DFT results

formula & symmetry & theory & ΔEf [eV/atom] \\
\hline
GeIrSi & No. 62 & DFT-PBEsol & -0.33 \\
Y₂P & No. 129 & DFT (r2SCAN) & -1.08 \\